rev-vdW-DF2 predicts that interstitial chromium within the layer of free-standing single-layer 2H-MoS2 has a preferred charge state when the Fermi level lies at the middle of the band gap of 0.00 e.
RPBE//r2SCAN+rVV10 gives the reaction NH2(surface) + HBr(g) → Br(surface) + NH3(g) on β-Si3N4(0001) with 6.0 NH2 and 6.0 NH per nm², after replacing 6.0 NH2 per nm² by Br (in-plane supercell area: 1.50 nm2) (remark: not checked against measurements) a mean reaction energy between zero coverage and this coverage of -0.26 eV and a mean reaction energy between 4.0 nm⁻² and this coverage of -0.11 eV.
r²SCAN predicts that C at the Σ5 (210)[001] symmetric tilt grain boundary in fcc Ir (interstitial, 6.05 solute atoms/nm²) (remark: the solute changed the boundary's structure) has a shortest carbon-iridium distance of 1.99 Å, a net Bader charge of the C solute atom of -0.59 e and an additional expansion perpendicular to the boundary plane vs. the clean boundary of 0.26 Å.
transition-state theory on rev-vdW-DF2//r2SCAN+rVV10 gives the reaction O-H* + MoCl5 → O-MoCl4* + HCl at a full inhibitor layer of iodoethane (bound by EtI + H* → C2H5* + HI; 4.5 per nm²), less one molecule per cell, on amorphous Al2O3 with 7.2 OH per 100 Å² of surface (A = 1.11 nm², P = 10 Pa) (remark: not checked against measurements; one patch of a glass that a learned potential made; the slab has a lower form; with estimated vibrations) an activation energy for reaction out of the adsorbed state from the Arrhenius equation at 400 °C of 0.63 eV, a log k (base 10, k in s⁻¹) for the surface reaction from the adsorbed state at 400 °C of 6.9, a log10 of the reverse rate constant in s⁻¹ at 400 °C of 7.6 and a log10 of the reactive sticking probability at 400 °C of -6.1.
one-shot HSE06 on r2SCAN+rVV10 orbitals and geometries predicts that a free-standing (100) slab of monoclinic (P21/c) Hf0.5Zr0.5O2 with 6 cation layers (layered Hf/Zr ordering, 1 adsorbed HCl per face, 27 Å² surface cell) (remark: not checked against measurements; sensitive to the arrangement of H) has an IP − IP_bare (each from the bulk valence band edge and averaged over both faces) of 0.87 eV.
optB88-vdW//r2SCAN+rVV10 predicts that the reaction O-[C8H11O2Si]* + Hf(NMe2)4 → O-Hf(NMe2)3* + [C8H11O2Si]NMe2 (Hf(NMe2)4 = tetrakis(dimethylamido)hafnium) at a full inhibitor layer of trimethoxy(phenyl)silane (bound by SiPh(OMe)3 + H* → SiC8H11O2* + CH4O; 2.1 per nm²), less one molecule per cell, on amorphous SiO2 with 4.1 OH per 100 Å² of surface (1.45 nm² periodic slab model) (remark: not checked against measurements; one patch of a glass that a learned potential made; the reference layer relaxed to a lower form; the slab has a lower form) has an energy of the adsorbed products relative to the separated reactants of -0.66 eV and a reaction energy between isolated reactants and isolated products of -0.13 eV.
optB88-vdW//rev-vdW-DF2 gives COOH on the Si-terminated PtSi(011) surface (axes b < a < c) (remark: the same calculation in rev-vdW-DF2 missed its lab check) a formation energy E_f with respect to gaseous H2O, CH4 and H2 of 1.30 eV.
HSE gives monoclinic HfO2, space group P21/c, with Ti substituted on 9.38% of the cation sublattice (cell and ions relaxed to zero stress, single Hf29Ti3O64 SQS cell) (remark: not checked against measurements) a short lattice constant of the pseudocubic cell of 5.099 Å, a bpc (apc ≤ bpc ≤ cpc) of 5.146 Å and a max(apc, bpc, cpc) of 5.292 Å.
transition-state theory on optB88-vdW//r2SCAN+rVV10 (no better than guessing on published processes) predicts that the initial uptake of (1,3-cyclohexadiene)(p-cymene)ruthenium with no inhibitor on pristine Ru(0001) compared to a-Al2O3 with a surface OH density of 7.2 per nm² (precursor gas at 10 Pa) (remark: r2SCAN+rVV10 missed its lab check on sticking probabilities; first steps on ideal surfaces, not a film's selectivity; one patch of a glass that a learned potential made; the limits are for a further step that takes 1 s or no time; the slab has a lower form; this approach missed its lab check on selectivity; uptake on Al2O3 may be too low; uptake on Ru(0001) may be too high) has a lower limit of log_10[R_uptake(Ru(0001))/R_uptake(Al2O3)] at 150 °C of 0.0, a lower limit of log_10[R_uptake(Ru(0001))/R_uptake(Al2O3)] at 250 °C of 2.7, a lower limit of log_10[R_uptake(Ru(0001))/R_uptake(Al2O3)] at 350 °C of 3.4, a log10(uptake rate on Ru(0001) / uptake rate on Al2O3) at 150 °C, upper limit of 11.4, a log10(uptake rate on Ru(0001) / uptake rate on Al2O3) at 250 °C, upper limit of 13.0 and a log10(uptake rate on Ru(0001) / uptake rate on Al2O3) at 350 °C, upper limit of 14.2.
RPBE//rev-vdW-DF2 gives cyclo[CH2CH2CH2CH2CH2]* on Ru(0001) (remark: the same calculation in rev-vdW-DF2 missed its lab check) an adsorption energy E_ads (negative = bound) of 0.37 eV and a formation energy relative to CH4(g) and H2(g) of 4.48 eV.
GGA-PBEsol gives tetragonal (P42/nmc) ZrO2 co-doped with La on 3.12% and Al on 3.12% of the cation sites, with compensating vacancies on 1.56% of the O sites (cell and ions relaxed to zero stress, single Zr30LaAlO63 SQS cell) (remark: the same calculation in r2SCAN+rVV10 missed its lab check) an average clamped static dielectric constant of 46.8, a lowest principal clamped static permittivity ε^S of 22.9, a middle eigenvalue of the static dielectric tensor at fixed strain of 51.7 and a largest eigenvalue of the static dielectric tensor at fixed strain of 65.8.
r2SCAN + T-matrix and Boltzmann transport gives N replacing O (N_O) in MgO (defect charge -1, carrier-phonon scattering not included) (remark: this method missed its lab check on dopants that give free carriers; the defect's scattering is probably a little low) a defect concentration giving ΔκL/κL,0 = −10% at 300 K of 2.4e+20 cm^-3.
r²SCAN predicts that Sc on Rh's site at the top of the slip by 1/6[11-2] on (111) in Rh in Fm-3m (remark: not checked against measurements) has an E_seg at the site nearest the fault plane, negative for binding of -0.120 eV, an E_seg at the most stable site near the fault, negative for binding of -0.125 eV and a Δγ per 1% of sites (dilute random solution estimate) of -11.0 mJ/m².
ωB97M-V/C-PCM//B3LYP-D4 predicts that Si-H oxidation of SiH3-H by CH3COOOH(aq) (extra explicit H2O: 3, etchant: 1 mol/L, mechanism: one-step oxidation) (remark: this method missed its lab check) has a ΔGRC relative to isolated reactants (T = 25 °C) of 28.1 kJ mol⁻¹, a Gibbs energy of the transition state relative to the separated reactants (Si-O forms, H-O forms, Si-H breaks, O-O breaks and H transfer, 25 °C) of 146.5 kJ/mol and a G_rel of the product complex (25 °C, reference: infinitely separated reactants) of -396.0 kJ mol⁻¹.
harmonic transition-state theory on optB88-vdW//rev-vdW-DF2 predicts that the reaction (Cp)* → cyclo[CCHCHCHCH]* + H* on Mo(321) (remark: the same calculation in rev-vdW-DF2 missed its lab check on barriers) has a log10 of the rate constant of the forward reaction in s⁻¹ at 200 °C of 6.7, a log10 of the rate constant of the forward reaction in s⁻¹ at 300 °C of 7.7, a log10 of the rate constant of the forward reaction in s⁻¹ at 400 °C of 8.5 and a log10 of the site-normalized backward rate constant in s⁻¹ at unit coverages, 300 °C of 4.7.
HSE predicts that a single H trapped at an O vacancy in amorphous Ga–Zn–O with an Ga:Zn cation ratio of 1:5 (averaged over sites, Fermi level at EC, chemical potentials from ½O2 and ½H2) (remark: a learned potential made the glass; not checked against measurements; some of its traps are shallow in r2SCAN, and may ionise in a larger cell) has a formation energy in charge state -1 of 4.32 eV.